We ran r2SCAN+rVV10 on one Ar atom in Y2O3 glass (remark: not checked against measurements; a learned potential made the glass) and found that its incorporation energy at the lowest-energy site (relative to the isolated gas species, negative if bound, median of 5 supercells) is 1.09 eV and its ZPE-corrected solution energy at the most stable site (relative to the free gas, negative if bound, median of 5 cells) is 1.12 eV.

We ran r2SCAN on r2SCAN+rVV10 geometries on one N2 molecule in amorphous HfAl2O5 (remark: not checked against measurements; a learned potential made the glass; for the intact gas, which may also react with the glass; in some cells counted from a lower form of the glass) and found that its incorporation energy at the lowest-energy site (relative to the isolated gas species, negative if bound, median of 5 supercells) is 1.20 eV.

When one N2 molecule in La2Si2O7 glass is calculated with PBE0-D3(BJ) on r2SCAN+rVV10 geometries (remark: not checked against measurements; a learned potential made the glass; in some cells a lower site may be missing), the incorporation energy at the lowest-energy site (relative to the isolated gas species, negative if bound, median of 5 supercells) is 0.26 eV.

When one N2 molecule in MgAl2O4 glass is calculated with PBE0-D3(BJ) on r2SCAN+rVV10 geometries (remark: not checked against measurements; a learned potential made the glass; in some cells the gas is partly an ion, which semilocal DFT favours), the incorporation energy at the lowest-energy site (relative to the isolated gas species, negative if bound, median of 5 supercells) is 1.02 eV.